the gas-phase dissociative electron attachment e⁻ + Sc(OMe)3 → Sc(OMe)2 + OCH3⁻ was studied in PBE0-D3(BJ)//ωB97X-D3(BJ) (remark: not checked against measurements), where its 0 K thermochemical threshold energy equals 3.28 eV.

the gas-phase ion-pair formation e⁻ + MoCl3(OtBu) → MoCl2(OtBu)⁺ + Cl⁻ + e⁻ was studied in r²SCAN-D4//ωB97X-D3(BJ) (remark: not checked against measurements), where its 0 K thermochemical threshold energy equals 7.51 eV.